When an O atom (bonded to 2 Ga and 1 Zn; 3.53 Å from the defect) at interstitial H (charge -1; as a hydroxyl; nearest metals Zn at 2.4 Å, Zn at 2.5 Å, In at 2.7 Å, Zn at 2.8 Å and Zn at 3.3 Å) in amorphous In-Ga-Zn-O (In:Ga:Zn = 1:1:2) is calculated with r²SCAN (remark: such values missed their lab check; a learned potential made the glass; metals trap two of the electrons, and in HSE06 such forms are almost never as stable as charge +1; includes a lasting rearrangement of the glass), the ¹⁷O C_Q is 3.14 MHz and the electric-field-gradient (EFG) asymmetry η is 0.83. When an O atom (bonded to 2 In and 1 Ga; to 3 In and 1 Ga without the defect; 2.02 Å from the defect) at interstitial H (charge -1; as a hydroxyl; nearest metals In at 2.5 Å, In at 2.7 Å, In at 2.7 Å, In at 2.7 Å and In at 2.8 Å) in amorphous In-Ga-O with In:Ga = 3:1 is calculated with HSE06 on r2SCAN geometries (remark: such values missed their lab check; a learned potential made the glass; it may ionize in a larger cell; metals trap two of the electrons, and in HSE06 such forms are almost never as stable as charge +1), the ¹⁷O C_Q is 4.23 MHz. When a free-standing 0.46 nm thick (111) film of intermetallic Mo3Al [Pm-3n] (7 atomic planes, top and bottom surfaces terminated by aluminum) is calculated with PBEsol on rescaled r2SCAN geometries (remark: not checked against measurements), the formation energy per atom relative to the bulk compound at 0 K (chemical potential of excess atoms taken from aluminum metal) is 1.197 eV/atom and the surface energy per nominal area at 0 K (excess atoms referenced to Al metal) is 2.97 J/m². We ran r2SCAN-D4//ωB97X-D3(BJ) on gaseous ZrMe3⁻ (singlet, anion of: trimethylzirconium) and found that its singlet–triplet splitting ΔE_ST (triplet minus singlet, no ZPE) is 0.22 eV. We ran harmonic transition-state theory on r2SCAN+rVV10//rev-vdW-DF2 on the reaction Al(Me-amd)(C2H5)2* → Al(C2H5)2* + Me-amd* on Al-terminated θ-CuAl2(001) (Me-amd: N,N'-dimethylacetamidinate) (remark: the same calculation in rev-vdW-DF2 missed its lab check on barriers; a lower path, on which other bonds change too, may exist; DFT didn't follow the whole path) and found that its log10(k_1/s⁻¹), forward step, T = 200 °C is -2.8, its log10(k_1/s⁻¹), forward step, T = 300 °C is 0.1, its log10(k_1/s⁻¹), forward step, T = 400 °C is 2.2, its log10 of the reverse reaction rate per site in s⁻¹ at unit coverages and 300 °C is 0.7 and its base-10 logarithm of the reactive sticking coefficient at 300 °C is -4.7. When the reaction HCl(g) → HCl(surface, split or whole) on (111)-oriented bixbyite-phase Y2O3 with HCl adsorbed on its previously bare surface at an areal density of 4.6 nm⁻² (A = 1.94 nm² per surface cell) is calculated with r2SCAN+rVV10 (remark: not checked against measurements; a rebuilt layer, which a real surface needn't reach), the average reaction energy from zero to this coverage is -2.61 eV and the avg. reaction energy, initial coverage 3.1 nm⁻², final coverage as stated is -2.03 eV. When the CoSi(100) slab with one Cu atom substituted at the Si site 3.0 Å below its Co/Si-terminated surface is calculated with BEEF-vdW on rescaled rev-vdW-DF2 geometries (remark: the same calculation in rev-vdW-DF2 missed its lab check on pure metals; the clean slab may be magnetic), the substitutional energy of Cu at the Si site (μ_Cu and μ_Si from the pure solids) is 1.69 eV. We ran B2GP-PLYP-D3(BJ)//ωB97X-D3(BJ) on gaseous B(NMe2) (name: (dimethylamido)boron) (remark: not checked against measurements) and found that its AIE is 8.20 eV. We ran ωB97M-V/SMD//B3LYP-D4 with no outer waters on aqueous [FeF(OH)(H2O)4]⁺ (octahedral, sextet) and found that its Wiberg index W_Fe–F is 0.43, its WBO(Fe–OH) is 0.64, its smallest Fe–O(water) Wiberg bond index (WBI) is 0.16 and its WBI_max(Fe–OH₂) is 0.20. When gaseous TiCl4 (name: titanium tetrachloride) is calculated with PBE0-D3(BJ)//ωB97X-D3(BJ) (remark: not checked against measurements), the AIE is 11.15 eV, the vertical electron affinity is 2.29 eV, the adiabatic electron affinity (AEA) is 2.84 eV and the anion VDE is 3.28 eV. We ran DD-RSH-CAM on F incorporated on the O sublattice (FO) in anatase TiO2 [I41/amd] (remark: a further charge may be stable; this method missed its lab check) and found that its highest stable defect charge state is 1 e and its lowest thermodynamically stable charge state is 0.00 e. We ran r2SCAN+rVV10 on the band of the symmetric C-H stretch of CH3 bonded to C (3 modes per cell) at the reacting site before the step O-H* + O-Hf(NEtMe)3* → (O)2Hf(NEtMe)2* + HNEtMe (earlier: Hf(NEtMe)4 binds at O-H and loses NEtMe as HNEtMe) on amorphous SiO2 with 4.1 OH per nm² (1.5 nm² cell) (remark: such values missed their lab check in r2SCAN+rVV10; one small patch, and a learned potential made the glass) and found that its harmonic wavenumber of the lowest mode in the band is 2986 cm-1, its harmonic wavenumber of the highest mode in the band is 3020 cm-1, its harmonic IR band position for out-of-plane polarization is 3017 cm-1 and its harmonic frequency ω as probed by a surface-parallel IR field is 3000 cm-1.